## (010)-oriented monoclinic AlInTe₃ surface (space group P2₁/c), 12.2-Å-thick slab
hybrid DFT (HSE06) results
computed lowest direct bandgap: 1.601 eV

## (100)-oriented orthorhombic AlZn₂NO₂ surface (space group Cmc2₁), 9.5-Å-thick slab
r2SCAN+D3(BJ)-ATM results
electron affinity (EA): 3.3 eV

## (101̄0)-oriented hexagonal Mn₃Zr₃Ge₂Si surface (space group P6̄2m), 22.7-Å-thick slab
HSEsol results
average DOS within approximately ±0.2 eV of the Fermi level: 0.269 states/eV per atom
spin polarization near E_F: -3.59 %
largest on-site spin moment: 3.782 Bohr magnetons

## (110)-oriented cubic Mn₂NbHf surface (space group Fm3̄m), 4.3-Å-thick slab
mBEEF results
average DOS within approximately ±0.2 eV of the Fermi level: 0.918 states/eV per atom
spin polarization near E_F: -18.97 %
largest on-site spin moment: 2.755 Bohr magnetons

## monoclinic PtSn₄S₈Se₂ (space group Cm), 2D sheet, 1L
rVV10 results
cleaving energy: 0.4 J m-2

## (100)-oriented tetragonal Sn₂Ag₂Ba surface (space group I4/mmm), 7.2-Å-thick slab
hybrid DFT (HSE06) results
remark: doubtful: it includes the strain energy of another functional's geometry
surface energy σ: 0.7 J m-2

## hexagonal AgAu₆Mg (space group P6̄m2), neutral hydrogen at an interstitial site (Hᵢ), supercell size: 24 atoms
DFT-PBEsol results
average DOS within approximately ±0.4 eV of the Fermi level: 0.301 states/eV per atom

## PbZr3O7 (space group P21/m), P substituting for O (site 6 of 7), 1 in 28
DD-RSH-CAM results
computed electronic gap between occupied and empty levels: 2.599 eV
total spin moment per cell: 1 Bohr magnetons
largest on-site spin moment: 0.439 Bohr magnetons